| Formula | System | Functional | Remark | Passivation reaction energy (negative if exothermic) exchanging atoms with black P and Si (Fermi level at mid-gap of Ge) [eV] |
|---|---|---|---|---|
| Si dangling bond (backed by two O and one Ge) with P in place of the Si near the interface of SiO2 on Ge(001) | depth in a-SiO₂ = 1.1 Å, relative to interface 2 | hybrid DFT (HSE06) | one site in one model; not checked against measurements | 1.18 |